Task: estimate the r2SCAN+D3(BJ) result for a 2D slab of hexagonal ordered In₀.₅Ga₀.₅Se₀.₅Te₀.₅ [P6₃mc] (layer count 1).
Answer: E_form -0.48 eV/atom